DFT results

## Li4RhAu6Ge6 (Im-3m, #229)
a learned potential, harmonic, on a structure that the potential relaxed and DFT didn't results
lowest optical phonon at Γ (negative if imaginary) by a learned potential: -19 cm⁻¹
highest phonon at Γ without the LO shift by a learned potential: 303 cm⁻¹
lowest phonon among the waves that double the cell (negative if imaginary) by a learned potential: 33 cm⁻¹
most imaginary phonon (negative, or 0 if there is none) by a learned potential: -19 cm⁻¹
top of the phonon spectrum by a learned potential: 303 cm⁻¹

## PbBiTe4 (R-3m, #166)
r2SCANh results
volume: 35.5 Å³ per atom

## CaAg4Au (F-43m)
r²SCAN results
density: 9.39 g/cm³
energy above competing phases: 76 meV/atom
cohesive energy: 3.04 eV/atom
states at Fermi level: 0.33 per eV per atom

## PON (I41/a, #88)
a learned potential, quasi-harmonic to first order, on a structure that the potential relaxed and DFT didn't results
mean linear thermal expansion at 300 K by a learned potential: 6.9 10⁻⁶/K
mean Grüneisen parameter at 300 K by a learned potential: 0.13
thermal pressure coefficient at 300 K by a learned potential: 0.20 MPa/K
thermal expansion along a at 300 K by a learned potential: -2.8 10⁻⁶/K
thermal expansion along b at 300 K by a learned potential: -2.8 10⁻⁶/K
thermal expansion along c at 300 K by a learned potential: 26.3 10⁻⁶/K

## InSiAsS (R3m)
r2SCAN+rVV10 results
energy of formation: -0.34 eV per atom

## LaFe6Pd2TlSb24 (P2, #3)
PBEsol results
net moment: 0.00 μB per atom

## InGa3N4 (P63mc)
r²SCAN results
volume: 12.3 Å³ per atom

## NaCaI3 (R3c, #161)
r²SCAN results
energy of formation: -1.69 eV per atom

## Ag4NiCo2MnO8 (P2/m, #10)
r2SCAN+U results
mean linear thermal expansion at 300 K in the full quasi-harmonic approximation by r2SCAN+U: 10.7 10⁻⁶/K
share of the positive part of the expansion at 300 K that modes with a negative Grüneisen parameter cancel, by r2SCAN+U: 0.00 %

## Ba6O5 (P4/mmm, #123), spin-orbit: if heavy
isotropic Eliashberg theory in r2SCAN results
superconducting temperature by isotropic Eliashberg theory: 0.3 K

## CsCuS2 (Cmcm, #63)
HSE06 results
calculated band gap: 1.60 eV

## HgAl2BiSbTe (Cm)
r2SCANh results
volume: 32.3 Å³ per atom

## CuV3O8 (P-1)
r²SCAN results
remark: without scattering by spins
lattice thermal conductivity along a at 300 K by the Boltzmann equation in r2SCAN: 7.96 W/(m K)
lattice thermal conductivity along b at 300 K by the Boltzmann equation in r2SCAN: 6.54 W/(m K)
lattice thermal conductivity along c at 300 K by the Boltzmann equation in r2SCAN: 5.40 W/(m K)
mean lattice thermal conductivity with one isotope of each element at 300 K by the Boltzmann equation in r2SCAN: 6.97 W/(m K)
lattice thermal conductivity in its best direction at 300 K by the Boltzmann equation in r2SCAN: 8.60 W/(m K)

## Sr4HfSb4 (P-43n, #218)
r2SCAN+rVV10 results
shear modulus: 19 GPa
Young's modulus: 48 GPa

## Th3PaC4 (I4/mmm, #139)
PBEsol results
net moment: 0.00 μB per atom

## Ir3Ge2Te (P21/c, #14)
LDA results
net moment: 0.00 μB per atom

## WNiB2 (Pnma)
r²SCAN results
net moment: 0.00 μB per atom

## CoGa4N5 (P3m1, #156)
r²SCAN results
remark: the magnetic order is undecided
largest atomic moment: 2.25 μB
magnetisation: 0.00 T

## CrNiSb2 (P-3m1, #164)
r²SCAN results
largest atomic moment: 3.46 μB
magnetisation: 0.00 T
size of the spin polarisation at Fermi level: 0.00 %
lead of parallel spins over the best other order: -22 meV per magnetic atom

## Li2NiSnO4 (P2/m, #10)
HSE06 results
calculated band gap: 3.80 eV

## Ti3TaO8 (P-4m2), (101) surface
r²SCAN results
surface energy: 0.89 J/m²

## GdAlNb2O6(1 2 1) slab (Ima2, #46)
r²SCAN results
surface energy: 1.59 J/m²

## Sm2SbSi6N11 (P4bm)
r²SCAN results
volume: 12.3 Å³ per atom

## VW7 (Im-3m)
r2SCAN+rVV10 results
shear modulus: 150 GPa
Young's modulus: 388 GPa

## Ba4Bi2Cd2O10(O2) (Pm, #6)
r2SCAN+rVV10 results
net moment: 0.00 μB per atom

## ZnTiN2 (P-4m2, #115)
r²SCAN results
volume: 11.9 Å³ per atom

## CaMg2P2 (Pnma, #62)
r²SCAN results
net moment: 0.00 μB per atom

## schafarzikite-type ZnSb2O4
r2SCAN+rVV10 results
density: 5.82 g/cm³
energy above competing phases: -10 meV/atom
cohesive energy: 4.19 eV/atom

## HgHf3Te6 (R3m)
r2SCAN+rVV10 results
density: 8.00 g/cm³
cohesive energy: 4.44 eV/atom
states at Fermi level: 0.13 per eV per atom

## NbTc2Ge (Fm-3m), (331) surface
r²SCAN results
work function: 4.45 eV

## RbB18N18(N3) (Pm)
r2SCAN+rVV10 results
density: 2.31 g/cm³
energy above competing phases: 18 meV/atom
cohesive energy: 6.65 eV/atom

## Cu2MoO4 (R-3, #148)
r2SCAN+U results
volume: 14.6 Å³ per atom